DFT results

We ran DFT-PBEsol on ordered Mg0.5Zn0.5S (Pna2_1, #33) and found that its unit-cell edge length a is 6.746 Å, its lattice constant b is 7.816 Å and its length of lattice vector c is 6.332 Å.
When Bi substituting for Te in MgZn3Se3Te (P3m1) (1 in 4) is calculated with DFT-r2SCAN, the substitution energy E_sub is 2.0 eV.